Compound; System; Functional; Remark; Segregation energy from a substitutional site in bulk Cu (negative if bound) (most stable site) [eV]
Ge solute atom at the Σ3 (111) symmetric tilt grain boundary about [1-10] in fcc Cu; one segregated atom for every 0.66 nm² of boundary; RPBE; the same calculation in r2SCAN missed its lab check; 0.00